Calculated properties

With PBEsol, we obtain for Cu3Au-type AuAg3 a bulk modulus B of 133 GPa.